formula & system & theory & remark & initial-state O 1s binding energy relative to the average for oxygen in the defect-free film [eV] & O 1s BE shift (initial state only, same atom, defective minus pristine) [eV] \\
\hline
amorphous In-Ga oxide (In:Ga = 1:5) & O atom (bonded to 3 Ga; 2.77 Å from the defect) at interstitial H (charge +1; as a hydroxyl; nearest metals Ga at 2.3 Å, Ga at 2.5 Å, Ga at 2.5 Å, Ga at 2.7 Å and Ga at 3.2 Å) & DFT-r2SCAN & not checked against measurements; a learned potential made the glass; without the cell's charged background, about 0.2 eV higher per unit of positive charge; with the core hole its sign may differ & -0.01 & 0.21 \\
amorphous InGaZnO$_{4}$ & O atom (bonded to 1 In, 1 Ga and 1 Zn; 2.58 Å from the defect) at an O vacancy holding one H (charge -1; as H on metal; the missing O was bonded to 3 In and 1 Zn; nearest metals In at 2.1 Å, In at 2.1 Å, In at 2.4 Å, Zn at 2.4 Å and Zn at 3.0 Å) & DFT-r2SCAN & not checked against measurements; a learned potential made the glass; it may ionize in a larger cell; metals trap two of the electrons, and in HSE06 such forms are almost never as stable as charge +1; without the cell's charged background, about 0.2 eV higher per unit of positive charge; with the core hole its sign may differ & -0.21 & -0.26 \\
gallium zinc oxide (amorphous, 1 Ga per 5 Zn) & O atom (bonded to 4 Zn; 3.54 Å from the defect) at an O vacancy (charge +2; the missing O was bonded to 1 Ga and 2 Zn; nearest metals Zn at 2.2 Å, Zn at 2.3 Å, Ga at 2.7 Å, Ga at 3.1 Å and Zn at 3.3 Å) & DFT-r2SCAN & not checked against measurements; a learned potential made the glass; includes a lasting rearrangement of the glass; without the cell's charged background, about 0.2 eV higher per unit of positive charge; with the core hole its sign may differ & -0.39 & 0.17 \\
indium zinc oxide (amorphous, 1 In per 3 Zn) & O atom (bonded to 4 Zn; 2.47 Å from the defect) at an O vacancy holding one H (charge -1; as H on metal; the missing O was bonded to 2 In and 1 Zn; nearest metals Zn at 1.9 Å, In at 2.1 Å, In at 2.2 Å, Zn at 2.6 Å and Zn at 2.9 Å) & DFT-r2SCAN & not checked against measurements; a learned potential made the glass; it may ionize in a larger cell; metals trap two of the electrons, and in HSE06 such forms are almost never as stable as charge +1; without the cell's charged background, about 0.2 eV higher per unit of positive charge; with the core hole its sign may differ & -0.03 & -0.22 \\
amorphous oxide with a metal composition of In:Ga:Zn = 1:1:2 & O atom (bonded to 1 Ga and 2 Zn; 2.87 Å from the defect) at an O vacancy holding one H (charge -1; as H on metal; the missing O was bonded to 1 Ga and 2 Zn; nearest metals Zn at 1.6 Å, Ga at 1.7 Å, Zn at 2.1 Å, Zn at 3.2 Å and Ga at 3.3 Å) & DFT-r2SCAN & not checked against measurements; a learned potential made the glass; it may ionize in a larger cell; metals trap two of the electrons, and in HSE06 such forms are almost never as stable as charge +1; without the cell's charged background, about 0.2 eV higher per unit of positive charge; with the core hole its sign may differ & -0.46 & -0.15 \\
indium gallium oxide (amorphous, 1 In per 2 Ga) & O atom (bonded to 2 In and 1 Ga; 3.63 Å from the defect) at interstitial H (charge -1; as H on metal; nearest metals Ga at 1.6 Å, In at 1.9 Å, Ga at 2.9 Å, Ga at 3.3 Å and In at 3.6 Å) & DFT-r2SCAN & not checked against measurements; a learned potential made the glass; usually not the lowest form at this charge; without the cell's charged background, about 0.2 eV higher per unit of positive charge; with the core hole its sign may differ & -0.52 & -0.08 \\
amorphous oxide with a metal composition of In:Ga:Zn = 2:3:1 & O atom (bonded to 1 In and 2 Ga; 2.49 Å from the defect) at an O vacancy holding one H (charge -1; as H on metal; the missing O was bonded to 2 In and 1 Ga; nearest metals In at 1.6 Å, Ga at 2.4 Å, In at 2.4 Å, Ga at 2.8 Å and Zn at 3.1 Å) & DFT-r2SCAN & not checked against measurements; a learned potential made the glass; metals trap two of the electrons, and in HSE06 such forms are almost never as stable as charge +1; without the cell's charged background, about 0.2 eV higher per unit of positive charge; with the core hole its sign may differ & 0.05 & -0.45 \\
amorphous oxide with a metal composition of In:Ga:Zn = 2:1:3 & O atom (of a hydroxyl; neighbours Ga at 1.91 Å (which has 4 O), Zn at 2.23 Å (5 O), In at 2.30 Å (6 O); H at 1.012 Å; 1.01 Å from the defect) at interstitial H (charge +1; as a hydroxyl; nearest metals Ga at 2.2 Å, Zn at 2.4 Å, Zn at 2.6 Å, Ga at 2.9 Å and In at 2.9 Å) & DFT-r2SCAN & not checked against measurements; a learned potential made the glass; without the cell's charged background, about 0.2 eV higher per unit of positive charge; with the core hole its sign may differ & 1.20 & 1.52 \\
indium zinc oxide (amorphous, 1 In per 2 Zn) & O atom (bonded to 1 In and 3 Zn; 2.67 Å from the defect) at an O vacancy (charge 0; the missing O was bonded to 2 In and 2 Zn; nearest metals Zn at 1.7 Å, In at 2.1 Å, In at 2.1 Å, Zn at 2.7 Å and Zn at 3.3 Å) & DFT-r2SCAN & not checked against measurements; a learned potential made the glass; it may ionize in a larger cell; with the core hole its sign may differ & 0.46 & 0.06 \\
amorphous Ga$_{2}$O$_{3}$ & O atom (bonded to 3 Ga; 2.88 Å from the defect) at interstitial H (charge -1; as a hydroxyl; nearest metals Ga at 2.5 Å, Ga at 2.6 Å, Ga at 2.9 Å, Ga at 3.2 Å and Ga at 3.2 Å) & DFT-r2SCAN & not checked against measurements; a learned potential made the glass; it may ionize in a larger cell; metals trap two of the electrons; without the cell's charged background, about 0.2 eV higher per unit of positive charge; with the core hole its sign may differ & -0.48 & -0.81 \\
indium zinc oxide (amorphous, 1 In per 1 Zn) & O atom (bonded to 2 In and 2 Zn; 3.19 Å from the defect) at an O vacancy with one H 2.2 Å away (charge -1; as H on metal; the missing O was bonded to 2 In and 1 Zn; the metals nearest to the vacant site are In at 1.6 Å, In at 1.8 Å, Zn at 2.3 Å, In at 3.2 Å and In at 3.3 Å) & DFT-r2SCAN & not checked against measurements; a learned potential made the glass; the structure isn't a minimum in HSE06; it may ionize in a larger cell; metals trap two of the electrons, and in HSE06 such forms are almost never as stable as charge +1; without the cell's charged background, about 0.2 eV higher per unit of positive charge; with the core hole its sign may differ & 0.12 & -0.12 \\
indium zinc oxide (amorphous, 2 In per 1 Zn) & O atom (bonded to 4 In; 2.84 Å from the defect) at an O vacancy holding one H (charge -1; as H on metal; the missing O was bonded to 3 In; nearest metals In at 1.7 Å, In at 1.9 Å, In at 2.2 Å, In at 3.3 Å and In at 3.7 Å) & DFT-r2SCAN & not checked against measurements; a learned potential made the glass; it may ionize in a larger cell; metals trap two of the electrons, and in HSE06 such forms are almost never as stable as charge +1; without the cell's charged background, about 0.2 eV higher per unit of positive charge; with the core hole its sign may differ & 0.92 & 0.18 \\